crystal & symmetry & case & functional & surface energy [J/m²] \\
\hline
Al$_2$MgCa$_2$Si$_3$O$_{12}$ (010) surface & No. 2 & top layer 2 O, then MgAlO$_2$ & r2SCAN & 1.13 \\
AuAg$_3$Sr$_2$ (010) surface & No. 8 & top layer AuAg3Sr2, then AuAg3Sr2 & r2SCAN & 0.80 \\
Hf2S & P63/mmc & (0001) surface, ending in half a plane of S over Hf & r2SCAN & 1.47 \\
Na2UO2(BO3) & Cmcm & (001) surface, ending in half a plane of Na over O & r2SCAN+U & 0.89 \\
Pt$_3$MnCa$_2$ (10$\bar{1}$1) surface & No. 166 & top layer a half layer of Pt, then Ca & r2SCAN & 1.30 \\
NbGe2 & P6222 & (10-10) surface, ending in half a plane of Nb over 2 Ge & r2SCAN & 1.66 \\
B19 TiPt & Pmma & (001) surface, ending in Ti over Pt & r2SCAN & 1.88 \\
Fe5Si2B & I4/mcm & (101) surface, ending in Fe over Si & r2SCAN & 1.93 \\
HfGe$_2$O$_6$ (110) surface & No. 15 & top layer O, then O and Hf & r2SCAN & 0.94 \\
Nb5N6 & P63/mcm & (10-10) surface, ending in half a plane of NbN2 over Nb2N2 & r2SCAN & 2.48 \\
Ag$_2$Te$_4$O$_{11}$ (010) surface & No. 2 & top layer 2 O, then O & r2SCAN & 0.72 \\
Mn2FeB2 & P4/mbm & (201) surface, ending in B over Mn & r2SCAN & 2.62 \\
SnCa (010) surface & No. 63 & top layer Ca, then Sn & r2SCAN & 0.44 \\
PtNi$_3$ (101) surface & No. 139 & top layer a half layer of Ni, then Ni and Pt & r2SCAN & 2.30 \\
ZrHf$_2$N (010) surface & No. 65 & top layer Hf, then ZrN & r2SCAN & 2.57 \\
Al$_3$ScC$_3$ (10$\bar{1}$2) surface & No. 194 & top layer a half layer of C, then Al & r2SCAN & 2.31 \\
CuZrHfSi$_4$ (110) surface & No. 63 & top layer Hf, then Si & r2SCAN & 2.03 \\
ReTm$_2$B$_6$ (100) surface & No. 55 & top layer B, then a half layer of B and Tm & r2SCAN & 2.91 \\
HfRu$_2$Si (111) surface & No. 225 & top layer a half layer of Hf, then Ru & r2SCAN & 3.02 \\
BiOSe (112) surface & No. 139 & top layer Bi, then Se & r2SCAN & 0.38 \\
BaBi2 & P21/m & (001) surface, ending in Bi over Ba & r2SCAN+rVV10 & 0.66 \\
TiIrPtAl & I-4m2 & (001) surface, ending in half a plane of TiAl over IrPt & r2SCAN & 2.58 \\
Zr2Au2In & P4/mbm & (201) surface, ending in Au over Zr & r2SCAN & 1.39 \\
PtCrTi$_2$ (101) surface & No. 123 & top layer a half layer of Cr, then Ti & r2SCAN & 2.15 \\